compound & symmetry & case & method & remark & E$_{surf}$ [J m-2] & measured \\
\hline
NiCu5 & C2/m & (100) surface, 6.1 Å film & SevenNet-l3i5 (machine-learned potential) & - & 1.2 & - \\
TaW$_{3}$(0001) slab & R$\bar{3}$m & 3.7 Å film & PBE & - & 3.3 & - \\
rock-salt BaTe & Fm-3m & (110) surface, 7.5 Å film & PET-MAD-S 1.6 (machine-learned potential) & - & 0.6 & - \\
LaSbTe(100) slab & P4/nmm & 11.1 Å film & PET-OMAD-S (machine-learned potential) & - & 0.7 & - \\
NiAs-type CuSn(10$\bar{1}$0) slab & P6$_{3}$/mmc & 10.7 Å film & r2SCAN & doubtful: it includes the strain energy of another functional's geometry & 0.9 & - \\
AlNbRu$_{2}$(110) slab & Fm$\bar{3}$m & 6.6 Å film & PW91 & doubtful: it includes the strain energy of another functional's geometry & 2.5 & - \\
cubic cadmium selenide(110) slab & F$\bar{4}$3m & 6.5 Å film & bond-order (force field) & - & 0.7 & - \\
aluminum(001) slab & - & 10.1 Å film & r2SCAN & - & 1.1 & Al (Fm-3m): mean surface energy 1.14 J/m² (at 23-32% of melting temperature, possibly oxidized surface, void annealing) \\